Calculated properties

Compound & Symmetry & Theory & Remark & Result & experiment \\
\hline
Mg$_4$Cd$_2$Te$_5$Se & P1 & r2SCAN & - & density 4.356 g/cm³; mean distance to the nearest neighbour 2.718 Å; lattice constant a 7.851 Å; lattice constant b 7.854 Å; lattice constant c 7.863 Å; mean distance from Te to its 4 nearest neighbours 2.806 Å & - \\
Ba$_2$ErBiO$_6$ & Fm$\bar{3}$m & PBEsol & - & density 7.954 g/cm³; mean distance to the nearest neighbour 2.294 Å; lattice constant a 8.544 Å; mean distance from the Bi site to its 6 nearest neighbours 2.104 Å & - \\
TiWSi$_2$C$_4$ & P3m1 & r2SCAN & - & density 6.002 g/cm³; mean distance to the nearest neighbour 1.931 Å; lattice constant a 3.157 Å; lattice constant c 10.77 Å; mean distance from the Ti site to its 4 nearest neighbours 2.017 Å & - \\
IrAgSn$_4$ & P4/mmm & r2SCAN & - & density 9.178 g/cm³; mean distance to the nearest neighbour 2.798 Å; lattice constant a 4.583 Å; lattice constant c 6.675 Å; mean distance from the Ag site to its 8 nearest neighbours 2.893 Å & - \\
Sr$_2$ZnS$_2$F$_2$ & P$\bar{4}$m2 & HSE06 & - & density 4.224 g/cm³; mean distance to the nearest neighbour 2.432 Å; lattice constant a 3.914 Å; lattice constant c 8.796 Å; mean distance from the S site to its 2 nearest neighbours 2.407 Å & - \\
CaCdO$_2$ & Pnma & r2SCAN & - & density 5.613 g/cm³; mean distance to the nearest neighbour 2.262 Å; lattice constant a 5.833 Å; lattice constant b 3.282 Å; lattice constant c 11.40 Å; mean distance from the Ca site to its 7 nearest neighbours 2.498 Å & - \\
LuRhF$_6$ & R$\bar{3}$ & r2SCAN & doubtful: two programs disagree under PBEsol & density 5.706 g/cm³; lattice constant a 5.235 Å; lattice constant c 14.41 Å & - \\
PbCdSnTe$_3$ & P3m1 & r2SCAN & - & density 7.167 g/cm³; mean distance to the nearest neighbour 3.131 Å; lattice constant a 4.486 Å; lattice constant c 10.91 Å; mean distance from the Te site to its 6 nearest neighbours 3.167 Å & - \\
PbOsF6 & R-3 & PBEsol & - & density 6.291 g/cm³; mean distance to the nearest neighbour 2.009 Å; lattice constant a 5.506 Å; lattice constant c 15.43 Å; mean distance from the Os site to its 6 nearest neighbours 1.945 Å & - \\
wakefieldite (YVO$_4$) & - & r2SCAN & - & density 4.229 g/cm³; mean distance to the nearest neighbour 1.810 Å; lattice constant a 7.131 Å; lattice constant c 6.296 Å; mean distance from V to its 4 nearest neighbours 1.711 Å & density = 4.23 g/cm³ (single crystal, 300 K), a = 7.123, c = 6.292 Å (zircon type) \\
RbTaSe$_2$ & P$\bar{6}$m2 & r2SCAN & - & density 7.410 g/cm³; mean distance to the nearest neighbour 2.808 Å; lattice constant a 3.623 Å; lattice constant c 8.364 Å; mean distance from the Rb site to its 6 nearest neighbours 3.318 Å & - \\
Zr3P4 & I-43d & r2SCAN & - & density 5.371 g/cm³; mean distance to the nearest neighbour 2.701 Å; lattice constant a 7.893 Å; mean distance from the P site to its 9 nearest neighbours 2.811 Å & - \\
ordered Ga$_{0.5}$Al$_{0.5}$Sb & I$\bar{4}$2d & r2SCAN & - & density 4.843 g/cm³; mean distance to the nearest neighbour 2.662 Å; lattice constant a 6.156 Å; lattice constant c 12.31 Å; mean distance from Sb to its 4 nearest neighbours 2.666 Å & - \\
Rh2CuAl & P4/mmm & r2SCAN & - & density 9.520 g/cm³; mean distance to the nearest neighbour 2.560 Å; lattice constant a 4.178 Å; lattice constant c 2.961 Å; mean distance from the Rh site to its 12 nearest neighbours 2.692 Å & - \\
W2VMoC4 & R3m & r2SCAN & - & density 11.63 g/cm³; mean distance to the nearest neighbour 2.144 Å; lattice constant a 3.046 Å; lattice constant c 30.00 Å; mean distance from the W site to its 6 nearest neighbours 2.169 Å & - \\
Ba$_2$CaSiO$_5$ & P$\bar{4}$2m & r2SCAN & - & density 4.666 g/cm³; mean distance to the nearest neighbour 2.065 Å; lattice constant a 5.431 Å; lattice constant c 5.101 Å; mean distance from Ba to its 6 nearest neighbours 2.660 Å; mean distance from Ca to its 6 nearest neighbours 2.550 Å & - \\